Computed values

| crystal | symmetry | system | theory | remark | result |
|---|---|---|---|---|---|
| Sr2ZnO3 | Pnma | interstitial O | r2SCAN with HSE06 band edges | further charges may be stable | unpaired electrons (charge +1) 1; unpaired electrons (charge 0) 0.00; unpaired electrons (charge -2) 0.00 |
| orthorhombic LaScO<sub>3</sub> | - | Mg<sub>Sc</sub> center, at the defect's most favorable μ limit | r2SCAN with HSE06 band edges | - | formation energy with Fermi level in mid gap -0.73 eV |